[r²SCAN+rVV10] amorphous Si3N4 with 4.3 NH2 and 4.3 NH per nm², reaction Ir(MeCp)(chd) → Ir(MeCp)* + chd (Ir(MeCp)(chd) = (1,3-cyclohexadiene)(methylcyclopentadienyl)iridium), 1.16 nm² cell (remark: not checked against measurements; its edge-sharing tetrahedra may be unusually reactive; one patch of a glass that a learned potential made; the slab has a lower form): reaction energy (from the separated reactants to the adsorbed products) = 1.76 eV, reaction energy (from the separated reactants to the separated products) = 2.17 eV, desorption energy of the gaseous product = 0.42 eV
[transition-state theory on ωB97M-V//r²SCAN+rVV10] monoclinic HfO2(-111) hydroxylated to 2.3 OH/nm² at terminal sites and 2.3 OH/nm² at bridging sites, reaction O-H* + Hf(NMe2)4 → O-Hf(NMe2)3* + HNMe2 (Hf(NMe2)4 = tetrakis(dimethylamido)hafnium) at a full inhibitor layer of (dimethylamino)trimethylsilane (bound by SiMe3(NMe2) + H* → SiC3H9* + C2H7N; 3.1 per nm²), 1.31 nm² supercell, gas pressure 10 Pa (remark: not checked against measurements; from a constrained structure, not a true saddle; with estimated vibrations): log10 of the rate constant of the reaction from the adsorbed state in s⁻¹ (250 °C) = -35.8
[transition-state theory on r²SCAN+rVV10] bare W(110), MoOF4 adsorbed on a full inhibitor layer of bis(dimethylamino)dimethylsilane (bound by SiMe2(NMe2)2 → SiC4H12N* + C2H6N*; 1.3 per nm²), 1.48 nm² cell (remark: not checked against measurements; with estimated vibrations): log10 of the prefactor of molecular desorption in s⁻¹ (400 °C) = 18.5, log10 of the rate constant of molecular desorption in s⁻¹ (250 °C) = 2.3, log10 of the rate constant of molecular desorption in s⁻¹ (550 °C) = 8.2
[transition-state theory on r²SCAN+rVV10] bare copper(111), reaction [CH3S]* + Ru(tmm)(CO)3 → [CH3S]Ru(tmm)(CO)2* + CO (Ru(tmm)(CO)3 = tricarbonyl(trimethylenemethane)ruthenium) at a full inhibitor layer of methanethiol (bound by MeSH → CH3S* + ½ H2; 6.1 per nm²), 1.48 nm² supercell, gas pressure 10 Pa (remark: not checked against measurements; an unconfirmed saddle; with estimated vibrations): log10 of the net rate per site in s⁻¹, ignoring competing reactions (150 °C) = -19.2, log10 of the net rate per site in s⁻¹, ignoring competing reactions (250 °C) = -15.8, log10 of the net rate per site in s⁻¹, ignoring competing reactions (350 °C) = -13.4
[optB88-vdW//r²SCAN+rVV10] bare ruthenium(10-10), reaction MoO2Cl2 → MoO2Cl* + Cl* at a full inhibitor layer of aniline (bound by aniline → C6H6N* + ½ H2; 3.3 per nm²), less one molecule per cell,, slab cell with a surface area of 0.92 nm² (remark: not checked against measurements; its electronic state is in doubt; r2SCAN+rVV10's magnetism here may be an artefact): reaction energy (from the separated reactants to the adsorbed products) = -1.70 eV
[transition-state theory on rev-vdW-DF2//r²SCAN+rVV10] bare tetragonal W2N(001), of the β-Mo2N type, bis(ethylcyclopentadienyl)ruthenium adsorbed on a full inhibitor layer of (dimethylamino)trimethylsilane (bound by SiMe3(NMe2) → SiC5H14N* + ½ H2; 2.0 per nm²), 1.46 nm² cell, gas at 10 Pa (remark: not checked against measurements; its electronic state is in doubt; the slab has a lower form; with estimated vibrations): log10 of the equilibrium fractional coverage by the intact molecule, ignoring reactions (250 °C) = -6.4
[transition-state theory on rev-vdW-DF2//r²SCAN+rVV10] bare cubic TaN(100), distorted, tricarbonyl(cycloheptatriene)molybdenum adsorbed, 1.54 nm² supercell, gas pressure 10 Pa (remark: not checked against measurements; a structure isn't fully relaxed; its electronic state is in doubt; the adsorbed molecule has a nearly broken bond; the ideal slab's distortion is peculiar to this cell): log10 of the equilibrium fractional coverage by the intact molecule, ignoring reactions (250 °C) = 0.0
[r²SCAN+rVV10] amorphous SiO2 with 4.1 OH per nm², reaction O-[C3H9Si]* + Mn(iPr-amd)2 → O-Mn(iPr-amd)* + [C3H9Si]iPr-amd (Mn(iPr-amd)2 = bis(N,N'-diisopropylacetamidinato)manganese) at a full inhibitor layer of (dimethylamino)trimethylsilane (bound by SiMe3(NMe2) + H* → SiC3H9* + C2H7N; 2.8 per nm²), less one molecule per cell,, 1.45 nm² cell (remark: not checked against measurements; one patch of a glass that a learned potential made; the slab has a lower form): reaction energy (from the separated reactants to the adsorbed products) = 0.37 eV, reaction energy (from the separated reactants to the separated products) = 0.64 eV